DFT results

Sn3SrCs4Br12 (Im-3m) by r²SCAN+rVV10 shifted to the HSE06 gap → refractive index at long wavelengths 2.13, electronic permittivity 4.52, refractive index at 589 nm 2.64, onset of direct absorption at 1 per μm 2.03 eV, calculated onset above band gap 0.02 eV, onset of direct absorption at 10 per μm 2.39 eV
C12H10BrCuN6 (P-1) by r²SCAN+rVV10 → bulk over shear modulus 2.39, longitudinal sound speed 3.68 km/s, transverse sound speed 1.90 km/s, mean sound speed 2.13 km/s, Debye temperature 292 K, minimum lattice thermal conductivity 0.88 W/(m K)
GaRhSc2 (P4/mmm) by r2SCAN meta-GGA → interband ε2 (3 eV) 12, interband ε2 (5 eV) 11
Co2HfMg (P4/mmm) by r2SCAN meta-GGA → nearest neighbours (Hf–Co) 2.67 Å, nearest neighbours (Mg–Co) 2.67 Å
Am2RbSbS8 (Cm) by r²SCAN+rVV10 → field gradient Vzz (Rb) 2.59 ×10²¹ V/m², field gradient's asymmetry (Rb) 0.60, quadrupole coupling size (Rb) 8.35 MHz, highest NQR line (Rb) 4.42 MHz, field gradient Vzz (Sb) -17.9 ×10²¹ V/m², field gradient's asymmetry (Sb) 0.69
PtCeBa2O6 (Fm-3m) by r2SCAN meta-GGA → mean Bader charge (Ba) 1.59 e, mean Bader charge (Ce) 2.27 e, mean Bader charge (Pt) 1.63 e, mean Bader charge (O) -1.18 e
YB2C (Pbam) by r2SCAN meta-GGA → resistivity times mean free path along worst axis 29.1 ×10⁻¹⁶ Ω m²
TiSc2Cs2S6 (C2/m) by r²SCAN+rVV10 shifted to the HSE06 gap → refractive index at long wavelengths 2.43, electronic permittivity 5.92, refractive index at 589 nm 2.77, birefringence at long wavelengths 0.236, birefringence at 589 nm 0.481, onset of direct absorption at 1 per μm 2.34 eV